DFT results

When TaNiSi (space group F-43m) (-2% biaxial strain in the (001) plane) is calculated with HSE06, the average volume per atom is 15 A^3/atom.

We ran r2SCAN+D3(BJ)-ATM on ordered CuAl0.5Ga0.5S0.5Te1.5 (space group P1) and found that its electron band mass is 0.26 m₀.

We ran MS0 on BaO6SeW (space group P3) and found that its electron band mass is 1.63 m₀.

We ran BEEF-vdW on CoB (space group Pnma) (+4.5% shear strain between [001] and [010]) and found that its minimum optical phonon frequency ω_min at the Γ point (imaginary modes negative) is 191.5 1/cm.